Q: What does HSE06 (VASP, unrelaxed, k points: 2) give for As substituting for Si in the film (site 11, 4 Ti and 3 Si neighbors) of the amorphous Ti$_{0.50}$Si$_{0.50}$/Si contact (wide sample 5)?
A: The impurity segregation energy from the bulk is -0.44 eV and the change in electron Schottky barrier height is -0.01 eV.

Q: What does HSE06 + SOC give for As replacing Ge at site 5 of an amorphous Ti$_{0.33}$(Si,Ge)0.67 film in contact with Si$_{0.5}$Ge$_{0.5}$ (sample 4, coordination: 3 Ti, 2 Ge, 1 Si)?
A: The impurity segregation energy from the bulk is -1.31 eV and the change in electron Schottky barrier height is -0.071 eV.

Q: What does r²SCAN (VASP, unrelaxed, cutoff ev: 500, datasets: semicore) give for P for Si in plane 1 (site 1, with 1 Ti, 1 Ge and 2 Si as neighbours) at a contact of amorphous Ti0.50(Si,Ge)0.50 on Si0.5Ge0.5, sample 3?
A: The impurity segregation energy from the bulk is -1.07 eV and the change in electron Schottky barrier height is -0.153 eV.

Q: What does HSE06 + SOC give for the Se dopant occupying Si site 1 in layer 5 of an amorphous Ti$_{0.33}$(Si,Ge)0.67 contact to Si$_{0.5}$Ge$_{0.5}$ (1 Ge and 3 Si nearest neighbors, sample 4)?
A: The impurity segregation energy from the bulk is -0.21 eV and the change in electron Schottky barrier height is -0.629 eV.

Q: What does r²SCAN (VASP, unrelaxed, cutoff ev: 500, datasets: semicore) give for wide sample 6 of an amorphous Ti$_{0.50}$(Si,Ge)0.50 contact to Si$_{0.5}$Ge$_{0.5}$ with S-for-Si substitution at film site 1 (coordination: 3 Ge, 1 Si)?
A: The impurity segregation energy from the bulk is -1.69 eV and the change in electron Schottky barrier height is -0.297 eV.

Q: What does HSE06 + SOC give for aluminum incorporated in the film on the silicon site surrounded by 4 titanium and 3 silicon atoms (site 1) in sample 3 of silicon contacted with amorphous Ti$_{0.50}$Si$_{0.50}$?
A: The impurity segregation energy from the bulk is -1.29 eV and the change in electron Schottky barrier height is 0.029 eV.

Q: What does r²SCAN (VASP, relaxed) give for the Ga dopant occupying Si site 1 in layer 2 of an amorphous Ti$_{0.62}$(Si,Ge)0.38 contact to Si$_{0.5}$Ge$_{0.5}$ (1 Ge and 3 Si nearest neighbors, sample 3)?
A: The impurity segregation energy from the bulk is -0.3 eV, the change in electron Schottky barrier height is 0.112 eV and the excess volume introduced by the dopant is 0.528 Å3.

Q: What does r²SCAN (our DFT code, on VASP's structure) give for the B dopant occupying Si site 2 in layer 4 of an amorphous Ti$_{0.62}$(Si,Ge)0.38 contact to Si$_{0.5}$Ge$_{0.5}$ (2 Ge and 2 Si nearest neighbors, sample 1)?
A: The impurity segregation energy from the bulk is -0.11 eV and the change in electron Schottky barrier height is 0.680 eV.

Q: What does r²SCAN (VASP, unrelaxed, k points: 4, spin orbit: False) give for Sn for Si in plane 3 (site 1, with 4 Si as neighbours) at a contact of amorphous Mo0.33Si0.67 on Si, sample 2?
A: The impurity segregation energy from the bulk is 0.14 eV and the change in electron Schottky barrier height is -0.01 eV.

Task: estimate the r²SCAN (VASP, unrelaxed, k points: 4, spin orbit: False) result for the Sn-on-Si defect in atomic layer 3 (site 1, next to 4 Si atoms) of the Si/amorphous Ti$_{0.50}$Si$_{0.50}$ junction, sample 7.
Answer: impurity segregation energy from the bulk 0.14 eV and change in electron Schottky barrier height -0.017 eV

Q: What does r²SCAN (our DFT code, on VASP's structure, k points: 4) give for Al for Si in plane 1 (site 2, with 1 Ti, 2 Ge and 2 Si as neighbours) at a contact of amorphous Ti0.33(Si,Ge)0.67 on Si0.5Ge0.5, sample 2?
A: The impurity segregation energy from the bulk is -0.35 eV and the change in electron Schottky barrier height is 0.180 eV.

Task: estimate the r²SCAN (VASP, relaxed, k points: 4) result for the B-on-Si defect in atomic layer 3 (site 1, next to 4 Si atoms) of the Si/amorphous Ni$_{0.50}$Si$_{0.50}$ junction, sample 1.
Answer: impurity segregation energy from the bulk -0.43 eV, change in electron Schottky barrier height 0.427 eV and excess volume introduced by the dopant -10.4 Å3